According to G0W0@r2SCAN, cubic Cs₆F₈SiTe (space group Fm3̄m, #225) (gap: G0W0) has a minimum vertical gap from one-shot GW before the excitonic correction of 4.89 eV.
At the G0W0@r2SCAN level, Be6BCl3F12 (space group R3m) (gap: G0W0) shows a minimum vertical gap from one-shot GW before the excitonic correction of 9.44 eV.